DFT results

Ir(111), with a quarter layer of O in fcc hollows (2×2), C atom (in CH3; bonded to 3 H, and to O of the surface) of reacted AlMeCl2 (split into AlCl2 (on Ir and O) and CH3 (on O)), coverage 0.98 per nm² / RPBE ΔSCF on r²SCAN+rVV10 geometries (remark: not checked against measurements; other products may be lower) / core-level C 1s binding-energy shift (relative to C bonded to 3 H and Al in gaseous AlMeCl2, after adding the adsorbate-free surface's work function): 0.45 eV